Within r²SCAN+rVV10, ZrNiGe half-Heusler is found to have a bulk modulus K of 153 GPa.
Within r2SCAN meta-GGA, TiTa3Re2C in Fd-3m is found to have a bulk modulus K of 277 GPa.